DFT results

formula; system; theory; remark; result
fluorinated anatase TiO₂(101), with 5.2 terminal F and 5.2 bridging F per nm²; C atom (bonded to 2 H, O and C) of intact adsorbed EtOH, areal coverage of 0.86 per square nanometer; r2SCAN ΔSCF on r2SCAN+rVV10 geometries; not checked against measurements; "C 1s core-level shift (CLS) vs. gas-phase EtOH C bonded to 2 H, O and C 0.52 eV; initial-state part of the C 1s shift (relative to C bonded to 2 H, O and C in gaseous EtOH) 1.93 eV; final-state (screening) part of the C 1s shift (relative to C bonded to 2 H, O and C in gaseous EtOH) -1.41 eV"
Si(100)-(2×1):F with F–Si–Si–F dimers; "C atom (bonded to 3 H and Al; C-Al 1.95 Å) of intact adsorbed AlMe3, areal coverage of 0.85 per square nanometer"; HSE06 ΔSCF on r2SCAN+rVV10 geometries; "not checked against measurements; at best metastable, as a reacted form is lower"; ΔBE(C 1s) vs. C bonded to 3 H and Al in AlMe3(g) -1.02 eV